Simulation summary

BeZnSn2As4 (space group I-4)
functional: PBEsol+D3(BJ)
directionally averaged hole effective mass (harmonic mean): 0.074 m₀

SbAsP6 (space group R3)
functional: r²SCAN
remark: doubtful
directionally averaged hole effective mass (harmonic mean): 0.574 m₀